Calculated properties

| compound | symmetry | case | observed | functional | remark | result |
|---|---|---|---|---|---|---|
| Y2ScBiS6 | C2/m | on the lattice of Y2LuScS6 | - | HSE | - | calculated direct gap E_g,dir 1.169 eV |
| CsRb2CdF5 | Immm | - | - | LDA (VWN) | - | calculated direct gap E_g,dir 4.260 eV |
| Zr2Ti2C3 | C2/m | - | - | r²SCAN | - | mean atomic volume 13.4 A^3/atom |
| Hf3TiPd12 | P-3m1 | - | - | HSE | - | density of states N(E) averaged over approximately E_F ± 0.4 eV 0.167 states/eV per atom |
| Zr5O8 | R-3m | - | - | MACE-MPA-0 (machine-learned potential) | doubtful: it relaxed to a cell whose proportions differ from the given one's by over 8%; without LO-TO splitting | maximum zone-center phonon frequency (no LO-TO splitting) 490 cm⁻¹ |
| TeO3 | R-3c | - | - | HSE | - | electron effective mass m* 0.53 m_0 |
| CdHfO3 | I4/mcm | - | - | r²SCAN | - | calculated density 8.884 g cm⁻³; average nearest-neighbor distance 2.123 Å; lattice parameter a 5.610 Å; c-axis length 8.050 Å; average Hf-site bond length (6 nearest neighbors) 2.059 Å |
| NiCu6Ge | P-6m2 | - | - | SCAN | doubtful: it includes the strain energy of another functional's geometry | ΔE_f 0.00 eV atom⁻¹ |
| TiNb5NiPt | Pmm2 | - | - | HSE | - | mean atomic volume 16.4 A^3/atom |
| C24H20Si | P-421c | +1% biaxial strain in the (110) plane, other dimensions held | - | LDA | - | calculated direct gap E_g,dir 4.110 eV |
| Mo2N | P42/mnm | - | - | HSE | - | density of states N(E) averaged over approximately E_F ± 0.2 eV 0.496 states/eV per atom |
| HfSn4S4Se6 | P3m1 | +2% biaxial strain in the (0001) plane | - | DD-RSH-CAM | - | calculated direct gap E_g,dir 1.813 eV; median optical excitation energy 5.431 eV |
| GeSnC | Imma | - | - | optB86b-vdW | doubtful: it includes the strain energy of another functional's geometry | configurational energy (I41md ordering taken as zero) -152.9 meV atom⁻¹ |
| MgCd2Zn2O5 | C222 | - | - | r²SCAN | - | optical reflectance for 589 nm light 12.81 %; real part of the complex refractive index at 589 nm 2.033; optical extinction coefficient at a wavelength of 589 nm 0.356; real part of the complex refractive index at 193 nm 1.930; optical extinction coefficient at a wavelength of 193 nm 0.472 |
| Fe2WCSn | P4/mmm | - | - | r²SCAN | - | calculated density 10.81 g cm⁻³; average nearest-neighbor distance 2.170 Å; lattice parameter a 3.979 Å; c-axis length 4.136 Å; average W-site bond length (2 nearest neighbors) 2.068 Å |
| MgCdBe2S4 | P3m1 | - | - | GGA-PBEsol | - | minimum optical phonon frequency ω_min at the Γ point (imaginary modes negative) 34.08 cm⁻¹; one-third of the trace of the high-frequency dielectric tensor 5.319; orientationally averaged refractive index in the long-wavelength limit 2.306; optical anisotropy Δn (n_e − n_o) 0.055 |
| ε-Cu3Sn | Pmmn | +1.2% uniaxial strain along [010] | - | GGA-PBEsol | - | density of states N(E) averaged over approximately E_F ± 0.2 eV 0.265 states/eV per atom; strain energy 0.475 meV atom⁻¹; tension-positive uniaxial stress 1.104 GPa |
| La3CeCu2O8 | Amm2 | at 4 GPa | - | BEEF-vdW | doubtful: the average over energy may be far from the value at the Fermi level itself, and can even change the other way | density of states N(E) averaged over approximately E_F ± 0.4 eV 0.774 states/eV per atom |
| In4NSb3 | I222 | at 2 GPa | - | PET-OMat-S (machine-learned potential) | - | mean atomic volume 24.1 A^3/atom |
| SnMnS3 | P21/m | - | - | mBEEF | doubtful: it includes the strain energy of another functional's geometry | ΔE_f -0.44 eV atom⁻¹ |
| Ag2ZnGeTe4 | I-42m | - | - | r²SCAN | - | lattice parameter a 6.152 Å; c-axis length 12.93 Å; calculated density 5.865 g cm⁻³; average nearest-neighbor distance 2.675 Å |
| C6H7NO3 | P21/m | at 3 GPa | - | LDA | - | electron effective mass m* 2.55 m_0 |
| Hf3Nb3Pt2 | Pmm2 | - | - | r²SCAN | - | mean atomic volume 18.3 A^3/atom |
| NbPt4S6Se4 | P3m1 | +0.8% uniaxial strain along [11-20] | - | r2SCAN+rVV10 | - | mean atomic volume 20.2 A^3/atom |
| In2AlBN4 | Pm | - | - | HSE | - | calculated band gap 1.98 eV |
| Pt3Al | Pm-3m | - | - | MN12-SX | - | density of states N(E) averaged over approximately E_F ± 0.2 eV 0.499 states/eV per atom; mean carrier speed at the Fermi energy 5.215 10⁵ m/s |
| orthorhombic I | Cmce | - | band gap = 1.3 eV | GW (G0W0@HSE06) | - | calculated band gap 2.34 eV |
| SbGa4PAs4 | R3m | - | - | LAK | - | density of states N(E) averaged over approximately E_F ± 0.2 eV 0.297 states/eV per atom |
| Cr2Fe5Pd3 | P2/m | +2.25% shear strain between [001] and [010] | - | r²SCAN | - | σ_shear 1.611 GPa |
| BeCdSnGeP4 | I-4 | - | - | GGA-PBEsol | - | electron effective mass m* 0.25 m_0 |
| Sr2InBi5 | Cmmm | - | - | HSE03 | - | mean atomic volume 31.4 A^3/atom |
| Fe6PtPd | Fm-3m | +1% uniaxial strain along [001] | - | GGA-PBEsol | - | calculated density 10.68 g cm⁻³; average nearest-neighbor distance 2.584 Å; d_min(Pd–first shell) 2.584 Å; longest Pd bond length in the first coordination shell 2.603 Å; average transverse strain -0.444 % |